First-principles data

PBEsol+DMFT predicts that Ti2Co in I4/mmm (at 8 GPa) has a long-time d-shell moment in the paramagnet (maximum over sites) of 0.283 μ_B, a highest instantaneous on-site magnetic moment of the d electrons of 1.649 μ_B and a ratio of the quasiparticle effective mass to the band mass of 1.375.
PBEsol+DMFT gives CsCl-type CoSi in Pm-3m (-2.25% equibiaxial strain in (001), other strain components zero) a long-time d-shell moment in the paramagnet (maximum over sites) of 0.237 μ_B, a highest instantaneous on-site magnetic moment of the d electrons of 1.298 μ_B and a ratio of the quasiparticle effective mass to the band mass of 1.420.
PBEsol+DMFT gives BaMnSn in P4/nmm a long-time d-shell moment in the paramagnet (maximum over sites) of 4.730 μ_B and a highest instantaneous on-site magnetic moment of the d electrons of 4.762 μ_B.
PBEsol+DMFT predicts that V3CN2 in Amm2 has a long-time d-shell moment in the paramagnet (maximum over sites) of 0.101 μ_B, a highest instantaneous on-site magnetic moment of the d electrons of 1.691 μ_B and a ratio of the quasiparticle effective mass to the band mass of 1.207.